Computed values

According to LAK, BaLi2GeSSe3 (P1) (remark: doubtful: it includes the strain energy of another functional's geometry) has a formation energy of -1.4 eV/atom.

At the SevenNet-0 (machine-learned potential) level, tetragonal NbCo₃Ge₂ (P4/mmm) shows a bulk modulus of 183 GPa.